First-principles data

* Nb6Fe2CuNi (space group Fmm2): GAM (remark: doubtful: it includes the strain energy of another functional's geometry) ΔH_mix relative to Nb₃FeCu (Fmmm) and Nb₃FeNi (Fmmm) 1.782 meV per atom